Calculated properties

[r²SCAN] barium silver aluminum oxide (Ba2AgAl2O6) (space group C2/m): ⟨d⟩ from the Al site to its 3 NNs = 1.756 Å
[r²SCAN] Al4B2N4AsP (space group Cm): ⟨d⟩ from the Al site to its 3 NNs = 1.934 Å